First-principles data

reactant complex of the gas-phase ligand exchange SiH3N(CH3)2 + Ga(CH3)3 → SiH2(CH3)(N(CH3)2) + GaH(CH3)2, calculated as a singlet by ωB97X-D3(BJ) -> Si-H bond length (bond that breaks during the reaction) 1.48 Å, MBO(Si–H) for the bond broken during the reaction 0.96, Ga-C bond length (bond that breaks during the reaction) 2.00 Å, MBO(Ga–C) for the bond broken during the reaction 1.01, distance between the Si and C atoms that become bonded in the reaction 3.35 Å, Mayer bond order of the Si–C bond formed in the reaction 0.03
monoclinic zirconium(IV) oxide, Ni incorporated on the Zr sublattice (NiZr), charge +2, spin 1, about C1 symmetry, nucleus: Zr with 7 O at 2.03 to 2.38 Å, 2.38 Å from the atom with the most spin by HSE06 hybrid DFT (remark: a lower, rearranged state exists) -> Voronoi spin population of the atom -0.020 electrons, s-projected spin magnetization within the atom's PAW sphere -0.004 electrons, p contribution to the site's PAW-sphere spin magnetisation -0.001 electrons, Nd↑ − Nd↓ in the atom's PAW sphere -0.014 electrons
β-ZrF4 (100) surface, ligand transfer F* + Al(CH3)3 → CH3* + AlF(CH3)2, which hands CH3 to a top Zr atom (originally bonded to 6 F; already with 1 CH3 in place of as many F), A = 1.54 nm² per surface cell by HSE06-D3(BJ)//r²SCAN+rVV10 (remark: not checked against measurements; the product has a lower form) -> reaction energy at infinite separation of both reactants and products 0.83 eV, E_des of the gaseous product 1.44 eV
an O vacancy near the interface of HfO2 on GaN(0001), 1.5 Å into the amorphous HfO2 from interface 2, the N face, (000-1), of GaN against HfO2, at a site bonded to 3 Hf by HSE06 hybrid DFT (remark: one site in one model; one charge is only metastable; the glass itself may hold the carrier; this method missed its lab check) -> Franck–Condon (vertical) charge transition level, -2 → -1, above the GaN valence band edge 3.39 eV, reorganisation energy released in charge state -1 after vertical charge transition from -2 0.62 eV, mass-weighted atomic displacement on charge capture or emission, ΔQ (-1/-2) 3.7 amu^½ Å